CoNi4Al5 [P4/mmm] by r2SCAN -> mean Co spin magnetic moment including the spin polarization it induces 0.64 μ_B